Computed values

At the DFT-PBEsol level, tetragonal MnWTa$_2$(110) (P4/mmm, no. 123) (11.0 Å thick film) shows a computed bandgap energy of 0.00 eV. According to r2SCAN+SOC, tetragonal SnInZn$_2$Ba(100) (P4/nmm, no. 129) (9.3 Å thick film) has a surface energy σ of 0.73 J/m². At the r2SCAN+rVV10 level, orthorhombic ZnNi$_2$Ca$_2$ (Immm, no. 71) shows a formation energy from the elements of -0.18 eV per atom. At the hybrid DFT (HSE06) level, the (001) surface of Ti3Ga2N (P4132) (10.2 Å film) shows a computed bandgap energy of 0.00 eV. At the DFT-PBEsol level, the (10-10) surface of Zr3Ru2NiGa3 (P-62m) (12.3 Å film) shows a computed bandgap energy of 0.00 eV. At the DFT-PBEsol level, the (100) surface of Y4SiSe3 (I4/mmm) (8.6 Å film) shows a workfunction of 3.03 eV. According to vdW-DF3-opt1, a neutral Sc-on-Mg antisite in tetragonal Pd$_6$ScMg (P4/mmm, no. 123) (periodic cell with 32 atoms) has an electronic DOS in a window of about ±0.4 eV centered on the Fermi energy of 0.792 states/eV per atom. According to HSEsol, tetragonal ZnPt$_2$ScLa (I-4m2, no. 119) has an electronic DOS in a window of about ±0.2 eV centered on the Fermi energy of 0.551 states/eV per atom.